Sc2Y3In3O12 (No. 146) by MACE-MPA-0 (machine-learned potential) -> bulk modulus 148 GPa
MgCuSe2 (P3m1) by PET-MAD-S 1.6 (machine-learned potential) -> bulk modulus 53 GPa
ordered W0.75Mo0.25Ge0.25Si1.75 (No. 44) by PET-OMat-S (machine-learned potential) -> bulk modulus 205 GPa
CSiO4 (No. 216) by MACE-MPA-0 (machine-learned potential) -> bulk modulus 184 GPa
Ni2Ge3 (No. 164) by PBEsol -> bulk modulus 129 GPa
ZrSi5C6 (No. 157) by PBE -> bulk modulus 197 GPa
3C-carborundum (No. 216) by LDA -> bulk modulus 229 GPa [observed: bulk modulus 224 GPa (β (cubic))]
FePd2Pt (No. 47) by PET-OMat-S (machine-learned potential) -> bulk modulus 107 GPa
zinc-blende GaP (F-43m), at 4 GPa by PET-OMat-S+D3(BJ) (machine-learned potential) -> bulk modulus 99 GPa [observed: GaP (F-43m) at ambient pressure: bulk modulus 88 GPa (293 K)]
Ni2NCl (No. 115) by PBEsol -> bulk modulus 109 GPa
Li3PSeS3 (No. 39) by MACE-MPA-0+D3(BJ) (machine-learned potential) -> bulk modulus 36 GPa
cadmium monosulfide (No. 166), fixed MnS cell by PBE -> bulk modulus 178 GPa [observed: unstrained CdS (P63mc): bulk modulus 61.5 GPa]